## NaICl2 [P63/mmc], (10-10) surface, 15.2 Å film
HSEsol results
calculated band gap: 2.48 eV